First-principles data

When an O atom (neighbours Zn at 1.95 Å (which has 4 O), Zn at 1.98 Å (4 O), Zn at 2.01 Å (4 O), Zn at 2.02 Å (3 O); 3.26 Å from the defect) at an O vacancy (charge 0; the missing O was bonded to 4 Zn; nearest metals Zn at 1.5 Å, Zn at 1.6 Å, Zn at 1.9 Å, Zn at 2.2 Å and Zn at 3.1 Å) in amorphous gallium-zinc oxide (1:2 Ga:Zn) (broadening = 1 eV, energy calibrated to expt. ZnO peak) is calculated with r2SCAN with half a core hole (remark: such values missed their lab check; a learned potential made the glass), the onset of the O K-edge absorption (where the cross-section reaches 0.25 Mb) is 531.65 eV, the centroid of the O K-edge absorption (over 528 to 548 eV) is 538.64 eV, the peak energy of the O K-edge absorption (1st of 2 peaks) is 535.8 eV and the peak energy of the O K-edge absorption (2nd of 2 peaks) is 542.6 eV.

When an O atom (of a hydroxyl; neighbours Ga at 2.04 Å (which has 5 O), Zn at 2.16 Å (5 O), In at 2.18 Å (6 O); H at 1.001 Å; 1.0 Å from the defect) at interstitial H (charge +1; as a hydroxyl; nearest metals Zn at 2.3 Å, Ga at 2.4 Å, Zn at 2.4 Å, In at 2.6 Å and Zn at 2.7 Å) in InGaZnO₄ quenched into the amorphous state at 3 K ps⁻¹ (broadening = 1 eV, energy calibrated to expt. ZnO peak) is calculated with LAK with a full core hole on r2SCAN geometries (remark: such values missed their lab check; a learned potential made the glass), the onset of the O K-edge absorption (where the cross-section reaches 0.25 Mb) is 533.99 eV, the centroid of the O K-edge absorption (over 528 to 548 eV) is 539.64 eV and the peak energy of the O K-edge absorption (the only peak) is 538.7 eV.

We ran LAK with a full core hole on r2SCAN geometries on an O atom (neighbours Zn at 1.98 Å (which has 4 O), Zn at 1.99 Å (4 O), In at 2.18 Å (6 O), In at 2.18 Å (6 O)) in amorphous In-Ga-Zn oxide (In:Ga:Zn = 1:1:2) (defect-free, quenched sample 8, 1 eV broadening, energy scale calibrated to ZnO's measured peak) (remark: such values missed their lab check; a learned potential made the glass) and found that its onset of the O K-edge absorption (where the cross-section reaches 0.25 Mb) is 531.98 eV, its centroid of the O K-edge absorption (over 528 to 548 eV) is 538.59 eV, its peak energy of the O K-edge absorption (1st of 2 peaks) is 533.5 eV and its peak energy of the O K-edge absorption (2nd of 2 peaks) is 537.6 eV.

We ran r2SCAN with a full core hole on an O atom (neighbours Ga at 1.86 Å (which has 4 O), In at 2.06 Å (6 O), In at 2.09 Å (6 O)) in amorphous indium-gallium oxide (2:1 In:Ga) (quenched structure 7, no defects, broadening of 1 eV, energy axis shifted so the ZnO peak matches experiment) (remark: such values missed their lab check; a learned potential made the glass) and found that its onset of the O K-edge absorption (where the cross-section reaches 0.25 Mb) is 531.80 eV, its centroid of the O K-edge absorption (over 528 to 548 eV) is 538.77 eV, its peak energy of the O K-edge absorption (1st of 2 peaks) is 533.1 eV and its peak energy of the O K-edge absorption (2nd of 2 peaks) is 537.9 eV.